Simulation summary

- α-cristobalite SiO2(101) surface with 4.9 single silanol groups per nm², band of the O-H stretch of weakly hydrogen-bonded OH bonded to Si (the lower in wavenumber of 2 such; one mode per cell) at the reacting site before the step O-H* + Hf(MeCp)2Me(OMe) → O-Hf(MeCp)2(OMe)* + CH4, 1.6 nm² cell: GGA-PBEsol mean bond distance of the stretching bonds 0.984 Å
- hydroxyl-covered (0001) face of alpha-Al2O3 with 15.3 bridged OH groups/nm², band of the symmetric Mo-F stretch of F bonded to Mo (mixed with the Al-O stretch of OH bonded to two Al; bend of OH bonded to two Al; one mode per cell) at the reacting site before the step O-H* + O-MoF5* → (O)2MoF4* + HF (earlier: MoF6 binds at O-H and loses F as HF), 1.4 nm² cell: r2SCAN+rVV10 mean bond distance of the stretching bonds 1.858 Å, longitudinal Cartesian force constant between the bonded atoms 22.3 eV/Å²